Computed values

Compound  Case  Method  Remark  Initial-state chemical shift of the O 1s binding energy from its mean in the defect-free film [eV]  Initial-state chemical shift of the O 1s XPS binding energy from the same atom's defect-free value [eV]
amorphous InGaZnO4  O atom (bonded to 1 In and 2 Ga; to 2 In and 2 Ga without the defect; 2.21 Å from the defect) at an O vacancy (charge +2; the missing O was bonded to 1 In and 2 Ga; nearest metals Ga at 1.9 Å, Ga at 2.2 Å, In at 2.3 Å, Zn at 2.8 Å and Zn at 2.9 Å)  DFT (r2SCAN)  not checked against measurements; a learned potential made the glass; without the cell's charged background, about 0.2 eV higher per unit of positive charge; with the core hole its sign may differ  0.80  0.82